{"compound": "Al(C2H5)Cl/RhAl(110) with mixed Al/Rh termination", "method": "rev-vdW-DF2", "shortest Al-Rh distance (adsorbate Al, surface Rh) [angstrom]": 2.56, "minimum Al-Al bond length between adsorbate and surface [angstrom]": 2.82, "shortest Cl-Al distance (adsorbate Cl, surface Al) [angstrom]": 2.50, "d(Al–C) in the adsorbate [angstrom]": 1.97, "d(C–H) in the adsorbate [angstrom]": 1.10, "r(C–C) within the adsorbate [angstrom]": 1.53}